Within DFT-LDA, the (001) face of Ni₃Si₄ (space group C2/m, #12) (slab thickness = 9.0 Å) (remark: doubtful: it includes the strain energy of another functional's geometry) is found to have a surface formation energy of 1.81 J/m².